Calculated properties

Formula & Symmetry & Theory & Remark & Energy of formation [eV per atom] \\
\hline
Fe4 Ga7 V4 & I4/mmm & DFT-PBE & - & -0.09 \\
Be2 Cd1 Hg1 S4 & P3m1 & LAK & doubtful: it includes the strain energy of another functional's geometry & -0.69 \\